[HISS] InMnVF6 (P312), (11-20) facet, 5.5 Å slab: largest spin moment on one atom = 4.351 μB
[LDA] MgLa3Ce3Sn (P-4m2): largest spin moment on one atom = 0.618 μB
[optB88-vdW] Ba3NiO4 (R-3c): largest spin moment on one atom = 1.248 μB
[r²SCAN] CuB2C8N8, two-dimensional structure: largest spin moment on one atom = 0.755 μB